Computed values

According to MACE-MPA-0 (machine-learned potential), GaAlPSb (P2221, orthorhombic) has a VRH shear modulus G of 33.29 GPa, a Young's modulus E in the Hill approximation of 85.48 GPa, a ν (Hill average) of 0.284, an empirically estimated Vickers hardness of 5.027 GPa, an aggregate compressional wave velocity VP of 5.147 km/s and an isotropic aggregate VS of 2.828 km/s.
According to DFT (PBEsol), Ga4As3N (P-43m, cubic) has a VRH shear modulus G of 43.82 GPa, a Young's modulus E in the Hill approximation of 112.0 GPa, an energy relative to the composition-weighted average of GaAs and GaN in their F-43m forms of 200.6 meV atom⁻¹, a ν (Hill average) of 0.278, an empirically estimated Vickers hardness of 6.616 GPa and an aggregate compressional wave velocity VP of 5.068 km/s.
At the PET-OMat-S (machine-learned potential) level, Hf8AlGe3 (P422, tetragonal) shows a VRH shear modulus G of 81.85 GPa, a Young's modulus E in the Hill approximation of 202.2 GPa, a maximum zone-centre phonon frequency ω_max of the modelled cell of 328.0 cm⁻¹, an energy relative to the composition-weighted average of Hf2Ge and Hf2Al in their I4/mcm forms of -15.42 meV atom⁻¹, a ν (Hill average) of 0.235 and an aggregate compressional wave velocity VP of 4.477 km/s.
According to rigid-ion Morse (force field), ordered Sn0.75Si0.25O2 (P2/m, monoclinic) has a VRH shear modulus G of 115.0 GPa, a Young's modulus E in the Hill approximation of 296.1 GPa, a ν (Hill average) of 0.287, an aggregate compressional wave velocity VP of 7.739 km/s, an isotropic aggregate VS of 4.229 km/s and a Debye temperature from elastic wave velocities of 631.0 K.
At the PET-MAD-S 1.6 (machine-learned potential) level, InAl2P2As (P3m1, trigonal) shows a VRH shear modulus G of 37.47 GPa, a Young's modulus E in the Hill approximation of 95.30 GPa, a c11 of 126.6 GPa, a c12 of 44.87 GPa, a c13 of 36.30 GPa and a c33 of 138.2 GPa.
At the EAM (force field) level, Fe4Ni (Fmmm, orthorhombic) shows a VRH shear modulus G of 54.36 GPa and a Young's modulus E in the Hill approximation of 148.2 GPa.
At the DFT (PBEsol) level, ordered GeSe0.5Te0.5 (Cm, monoclinic) shows a VRH shear modulus G of 34.37 GPa, a Young's modulus E in the Hill approximation of 82.86 GPa, a ν (Hill average) of 0.205, an aggregate compressional wave velocity VP of 3.888 km/s and an isotropic aggregate VS of 2.367 km/s.
At the rigid-ion Morse (force field) level, Ba4ZrSnTi2O12 (Pmm2, orthorhombic) (remark: doubtful) shows a VRH shear modulus G of 95.26 GPa, a Young's modulus E in the Hill approximation of 239.4 GPa, a maximum zone-centre phonon frequency ω_max of the modelled cell of 881.4 cm⁻¹, an energy relative to the composition-weighted average of Ba2SnTiO6 and Ba2ZrTiO6 in their Amm2 forms of -0.930 meV atom⁻¹, a ν (Hill average) of 0.257 and an aggregate compressional wave velocity VP of 6.755 km/s.
According to rVV10, BN (P-6m2) has a VRH shear modulus G of 92.88 GPa, a Young's modulus E in the Hill approximation of 227.0 GPa, a c11 of 864.9 GPa, a c12 of 190.6 GPa, a c13 of -1.05 GPa and a c33 of 36.43 GPa. Experiment gives BN (cubic, F-43m) a shear modulus of 409 GPa. Experiment gives BN (α, P63/mmc) a Young's modulus of 84.83 GPa (ceramic, 298 K, hot-pressed, parallel to pressing direction).
At the PET-OMAD-S (machine-learned potential) level, B2NP (P3m1) shows a VRH shear modulus G of 161.4 GPa, a Young's modulus E in the Hill approximation of 386.9 GPa, a c11 of 378.6 GPa, a c12 of 83.32 GPa, a c13 of 108.9 GPa and a c33 of 618.4 GPa.
At the MACE-MPA-0+D3(BJ) (machine-learned potential) level, GeHfN2O (Cm, monoclinic) shows a VRH shear modulus G of 43.59 GPa, a Young's modulus E in the Hill approximation of 111.4 GPa, a maximum zone-centre phonon frequency ω_max of the modelled cell of 773.9 cm⁻¹, a ν (Hill average) of 0.278, an aggregate compressional wave velocity VP of 4.720 km/s and an isotropic aggregate VS of 2.618 km/s.
According to PET-OMat-S (machine-learned potential), MgHgZn2S4 (P3m1, trigonal) has a VRH shear modulus G of 23.13 GPa, a Young's modulus E in the Hill approximation of 61.37 GPa, a c11 of 88.40 GPa, a c12 of 43.54 GPa, a c13 of 39.00 GPa and a c33 of 112.2 GPa.